LaCo (#166) / optB88-vdW / density of states within about 0.2 eV of the Fermi energy 1.606 states/eV per atom / average band velocity magnitude at E_F 1.631 10⁵ m/s
Sc2Mn2Ni3Ru (#69) / DFT-PBEsol / polycrystalline P-wave velocity 5.597 km s⁻¹ / transverse elastic wave velocity in the polycrystal 2.848 km s⁻¹ / θ_D from the mean sound velocity 397.9 K
Ba10CaLa (#139), ε_biax = +1% in the (100) plane / DFT-r2SCAN / density of states within about 0.4 eV of the Fermi energy 1.473 states/eV per atom / strain energy per atom 0.847 meV/atom / average in-plane normal stress (+ tensile, − compressive) 0.211 GPa
CaGa6 (#123), in the unit cell of SrGa6 / r2SCAN+SOC / density of states within about 0.2 eV of the Fermi energy 0.302 states/eV per atom
Mg2Pd3Sn (#164) / PET-OMat-S (machine-learned potential) (remark: without LO-TO splitting) / top zone-centre optical mode 250 1/cm
ordered ZnS0.2Se0.6Te0.2 (#44) / Stillinger-Weber (force field) / lowest zone-center optical phonon frequency (negative if imaginary) 56.62 1/cm
Cs2K2Cd4As3P (Cm) / HISS / electron band mass 0.08 mₑ
ScNiAl (P-62m) / PET-OMat-S (machine-learned potential) / enthalpy of formation -0.65 eV/atom